r2SCAN+rVV10 run on SiO2/Si0.75Ge0.25(001) interface with the Si0.75Ge0.25 strained to Si, Si dangling bond (backed by two Si and one Ge, a model of the Pb1 centre) near the interface, 1.0 Å into the Si0.75Ge0.25 from interface 1, total charge 0, reaction: Si• + HF → Si-F + H (remark: one path at one site in one model; an end point may not be fully relaxed; the path dips below its start; not checked against measurements) finished: energy of the initial state relative to the neutral dangling bond alone and HF in the gas = -0.39 eV